Compound	Case	Functional	Sc(center)–F(ligand) distance [angstrom]	Angle F-Sc-F [degrees]
gaseous ScF2	name: scandium difluoride	ωB97X-D3(BJ)	1.840	122